First-principles data

1. MgNi2O4 (I41/a, no. 88): r2SCAN+U dω/dP of the highest-frequency phonon 5.2 cm-1/GPa, Grüneisen parameter of the highest-frequency mode 1.38, minimum of −∂ln ω_i/∂ln V over modes with ω_i ≥ 50 cm-1 0.04, modulus of volume elasticity 177 GPa
2. ordered HgSe0.75S0.25 (Pmn21, no. 31), CB electrons: HSE06+SOC Seebeck coefficient (1e+18 cm⁻³ doping, 900 K) -78 uV/K, Seebeck coefficient (1e+19 cm⁻³ doping, 900 K) -89 uV/K
3. SrPdIrO6 (P-31c, no. 163): DFT (r2SCAN) one-dimensional rms displacement of Sr atoms at 298 K 0.089 Å, one-dimensional rms displacement of Pd atoms at 298 K 0.070 Å, one-dimensional rms displacement of Ir atoms at 298 K 0.070 Å, one-dimensional rms displacement of O atoms at 298 K 0.095 Å
4. Sc2TiO5 (Cmc21, no. 36): DFT (r2SCAN) rate of change of band-gap energy with temperature at 300 K -0.49 meV/K, band gap ZPR -652 meV, ΔE_g at 300 K relative to the static-lattice gap -715 meV, E_g(300 K) − E_g(0 K) -63 meV, orientationally averaged clamped-ion permittivity 4.40